Calculated properties

1. O vacancy near the interface of monoclinic HfO2 with its (001) face on amorphous SiO2, within monoclinic HfO2, 5.9 Å away from interface no. 1: hybrid DFT (HSE06) (remark: one site in one model; shallow levels aren't counted) thermodynamically stable charge state at E_F = E_VBM of monoclinic HfO2 2 e, lowest-formation-energy charge state for E_F at the conduction band edge of m-HfO2 -2 e
2. gaseous Hdmap, name: 1-dimethylamino-2-propanol: G0W0@ωB97X-D3(BJ)//ωB97X-D3(BJ) electron binding energy of occupied level 1, numbered downward from the highest with degenerate levels taken together 9.0 eV, electron binding energy of occupied level 2, numbered downward from the highest with degenerate levels taken together 10.3 eV, electron binding energy of occupied level 3, numbered downward from the highest with degenerate levels taken together 11.7 eV, electron binding energy of occupied level 4, numbered downward from the highest with degenerate levels taken together 12.7 eV, electron binding energy of occupied level 5, numbered downward from the highest with degenerate levels taken together 13.0 eV, electron binding energy of occupied level 6, numbered downward from the highest with degenerate levels taken together 13.5 eV
3. gas-phase dissociative electron attachment e⁻ + MoCl5(OSiMe3) → MoCl5⁻ + OSiMe3: r2SCAN-D4//ωB97X-D3(BJ) (remark: not checked against measurements) thermodynamic threshold energy at 0 K -1.13 eV
4. Si(001)-2×1 with adsorbed H on all spectator sites, band of the umbrella of GeH3 bonded to Sn (one mode per cell) at the reacting site after the step Ge2H6(g) → GeH3* + GeH3* (at the two atoms of one dimer (bare Si and bare Sn)), computational cell 2.4 nm² in area: r2SCAN+rVV10 (remark: the product may have lower forms) harmonic frequency ω 755 cm⁻¹, harmonic wavenumber ν̃ of the deuterated analogue (D instead of H) 542 cm⁻¹